Calculations on a supported Mo cluster of 3 atoms on α-SiO2(101) (cristobalite) with 4.9 single SiOH/nm² (lowest total energy among the structures sampled, no cluster-surface reaction) with r²SCAN+rVV10 (remark: this method missed its lab check; may include a change of the surface itself; rests on an intact structure that is metastable against reacting with the surface; the flat form isn't level) yield an E_(N−1) + E_1 − E_N (adsorbed clusters and isolated adatom) of 1.86 eV.

With HSE06 on r²SCAN geometries, we obtain for an O atom (bonded to 2 In and 2 Zn; 3.44 Å from the defect) at an O vacancy (charge 0; the missing O was bonded to 1 In, 1 Ga and 2 Zn; nearest metals Zn at 1.7 Å, Zn at 1.7 Å, Ga at 1.7 Å, In at 2.4 Å and In at 3.4 Å) in amorphous InGaZnO4 (cooled at 270 K/ps) (remark: such values missed their lab check; a learned potential made the glass; includes a lasting rearrangement of the glass) a ¹⁷O QCC (C_Q) of 2.30 MHz.

With RPBE//rev-vdW-DF2, we obtain for TiCl4* + AlI2* -> AlClI2* + TiCl3* on γ-TiAl(110) with Al termination (remark: this method puts whole depositions too far uphill; may include the slab's own magnetism) a reaction energy relative to isolated adsorbed species, without coadsorbate interactions of 0.29 eV.

With PBEsol, we obtain for a 4-atom tantalum nucleus on the clean distorted cubic TaN(100) surface (unreacted with the surface) (remark: the same calculation in r2SCAN+rVV10 missed its lab check; rests on an intact structure that is metastable against reacting with the surface; a soft, vacancy-free slab, unlike the real crystal) an energy of the heaped or upright form less the flat-lying form of 2.99 eV.

Calculations on the reaction MoCl4(g) + 2 CH3OH(g) → Mo(s) + 2 HCHO(g) + 4 HCl(g) with ωB97M-V with measured sublimation enthalpies (remark: this method missed its lab check) yield a heat of reaction at 298 K (ΔH) of 1.43 eV.

Calculations on the reaction HfCp(NMe2)3 → C11H22HfN3* + H* (by C-H scission; HfCp(NMe2)3 = (cyclopentadienyl)tris(dimethylamido)hafnium) at a full inhibitor layer of diethyl sulfide (bound by Et2S → C2H5S* + C2H5*; 2.5 per nm²) on bare Ru(0001) (1.57 nm² cell) with optB88-vdW//r²SCAN+rVV10 (remark: not checked against measurements; the inhibitors move aside, over an unknown barrier) yield a ΔE_rxn (separated reactants → adsorbed products) of -0.07 eV.

With LAK on r²SCAN geometries, we obtain for an O atom (bonded to 3 In at 2.10 to 2.18 Å) in amorphous In-Ga-O with In:Ga = 1:1 (quenched structure 4, no defects) (remark: such values missed their lab check; a learned potential made the glass) a ¹⁷O QCC (C_Q) of 5.09 MHz.

Calculations on LiRuGa2 in Fm-3m (r2SCAN structure) with r²SCAN with spin–orbit coupling yield an areal ballistic conductance for transport normal to the (001) plane of 0.849 ×10¹⁵ S/m², an areal ballistic conductance for transport normal to the (110) plane of 0.848 ×10¹⁵ S/m² and an areal ballistic conductance for transport normal to the (111) plane of 0.842 ×10¹⁵ S/m².

Calculations on gaseous Mo(NtBu)Cl⁺ (triplet, cation of: (tert-butylimido)chloromolybdenum) with B2GP-PLYP-D3(BJ)//ωB97X-D3(BJ) (remark: the singlet is spin-contaminated, so the true gap is probably about twice this; spin-contaminated) yield an E_el(S = 0) − E_el(S = 1) of 0.05 eV.

With r²SCAN ΔSCF, we obtain for the C–H complex (C_O–H_i) in baddeleyite-type hafnia (charge +3, on the O site with 3 Hf at 2.04 to 2.14 Å, atom: O with 1 C at 1.46 Å and 3 Hf at 2.20 to 2.32 Å, 1.5 Å from the defect) (remark: such values missed their lab check) an O 1s core-level shift relative to the same site in the perfect crystal of 2.58 eV, an O 1s core-level binding energy shift relative to the average over O sites in the perfect crystal of 2.82 eV, an initial-state contribution to the O 1s core-level shift relative to the same site in the perfect crystal of 2.36 eV and a final-state relaxation contribution to the O 1s BE shift from the perfect-lattice value at the same site of 0.22 eV.

Calculations on the reaction BH* → B* + H* (decomposition of an adsorbed fragment; the group's H moves to a surface Ge atom that is two bonds from its site) bridging the two atoms of one dimer (Ge and Ge) on (001)-(2×1) surface of Ge, clean away from the reaction site (periodic surface cell, 2.56 nm²) with r²SCAN+rVV10 yield a zero-point correction to the activation barrier of -0.12 eV and a zero-point energy correction to the reaction energy of -0.05 eV.

With rev-vdW-DF2, we obtain for Mo(NtBu)2(NMe2)2 adsorbed on W(110), with half a layer of O in threefold hollows (2×1) (non-dissociative adsorption, θ = 0.59 nm⁻²) (remark: not checked against measurements) an adsorption energy E_ads (negative = exothermic) of -1.81 eV.

With transition-state theory on PBE0-D3(BJ), we obtain for the gas-phase reaction MoI4 + NH3 → MoI3(NH2) + HI (remark: not checked against measurements; the saddle lies below the separated products; the barrier from the reactants' complex may be much higher) a log10 of the reaction frequency per molecule (s⁻¹) in 100 Pa of co-reactant at 200 °C of -3.5, a log10 of the reaction frequency per molecule (s⁻¹) in 100 Pa of co-reactant at 300 °C of -2.3 and a log10 of the reaction frequency per molecule (s⁻¹) in 100 Pa of co-reactant at 400 °C of -1.4.

Calculations on Sb on As's site next to a vacancy of As in CuAu-I ordered InGaAs2 in P-4m2 (an ordered alloy, in the lowest form on its migration path) with HSE06 (remark: a rival form or path lies close; not checked against measurements) yield a relaxation volume for q = +1, E_F at the VBM of 3.8 Å^3 and a trace of the relaxation volume tensor for q = +1, E_F at the CBM of 20.4 Å^3.

Calculations on wz-AlN:Mg,Ti with 4.17% Mg and 4.17% Ti as percentages of all cation sites (fully relaxed Al44Mg2Ti2N48 supercell, one special quasi-random structure) with r²SCAN+rVV10 yield a stiffened longitudinal acoustic velocity along c of 10.74 km/s.

With r²SCAN+rVV10, we obtain for monolayer MoS2, after adsorbing 5.7 H per nm² (1.40 nm² cell) (remark: from a provisional projection; this coverage is unstable against its neighbours, or a lower structure was missed) an ICOHP_avg,before of retained Mo–S back bonds for surface Mo that ends up bonded to 1 added H of -3.46 eV and a mean ICOHP of remaining molybdenum–sulfur back bonds after the modification at surface Mo attached to 1 added H of -3.27 eV.

With r²SCAN+rVV10, we obtain for CoCp2 adsorbed on a free sheet of graphene (non-dissociative adsorption, θ = 0.77 nm⁻²) a shortest adsorbate-surface H(ads)···C(surf) contact (non-bonded) of 2.71 Å and a largest Δr(Co–C) upon adsorption of -0.034 Å.

Calculations on the B–Si complex (B_Si–Si_i) in diamond cubic silicon (charge 0, spin 1/2, about Cs symmetry, nucleus: Si with 1 B at 1.98 Å and 3 Si at 2.36 to 2.53 Å, part of the defect, 1.98 Å from the atom with the most spin) with HSE06 (remark: this charge is never the stable one) yield a local spin population from Voronoi analysis of 0.049 electrons, a site-projected net spin of s character (PAW sphere) of 0.004 electrons, a p-orbital spin population in the atom's PAW sphere of 0.023 electrons and a d-projected spin magnetization within the atom's PAW sphere of 0.009 electrons.

Calculations on the gas-phase reaction Rh(acac)(cod) → Rh(cod) + acac (acac: acetylacetonate, cod: 1,5-cyclooctadiene) with a collision-limit estimate on ωB97M(2)//PBE0-D3(BJ) with Lindemann falloff (remark: not checked against measurements) yield a common logarithm of an upper bound to k in s⁻¹ at 300 °C, N2 bath gas at 100 Pa of -19.0.

Calculations on indium and tantalum co-doped ZrO2, monoclinic P21/c polymorph, 6.25% and 6.25% of cation sites respectively (fully relaxed Zr28In2Ta2O64 supercell, one special quasi-random structure) with HSE06 (remark: not checked against measurements) yield a smallest of the three pseudocubic lattice parameters of 5.143 Å, a middle pseudocubic lattice parameter of 5.187 Å and a longest edge of the pseudocubic cell of 5.323 Å.

With B2GP-PLYP-D3(BJ)//ωB97X-D3(BJ), we obtain for the gas-phase dissociation AsMe2(SMe) → AsMe(SMe) + CH3 (remark: not checked against measurements) a 0 K bond dissociation energy of 2.50 eV.

Calculations on the gas-phase ligand exchange SiF4 + Al(CH3)3 → SiF3CH3 + Al(CH3)2F with transition-state theory with Eckart tunneling on PW6B95-D3(BJ)//ωB97X-D3(BJ) (remark: not checked against measurements) yield a log10(k_∞/cm³ molecule⁻¹ s⁻¹) at 100 °C of -18.1, a log10(k_∞/cm³ molecule⁻¹ s⁻¹) at 200 °C of -17.3, a log10(k_∞/cm³ molecule⁻¹ s⁻¹) at 300 °C of -16.7 and a log10(k_∞/cm³ molecule⁻¹ s⁻¹) at 400 °C of -16.3.

Calculations on H migration by the interstitial mechanism in TiSi2 in Cmcm with r²SCAN+rVV10 on rescaled r²SCAN geometries (remark: not checked against measurements) yield a migration barrier for 3D diffusion without ZPE correction of 0.82 eV and a migration energy E_m for three-dimensional diffusion including r2SCAN ZPE of 0.78 eV.

With r²SCAN, we obtain for wz-AlN:Li,V with 4.17% Li and 4.17% V as percentages of all cation sites (fully relaxed Al44Li2V2N48 supercell, one special quasi-random structure) an ε_11^S (static, ⊥ c) of 8.60 and a κ_33 (static, fixed strain) of 10.60.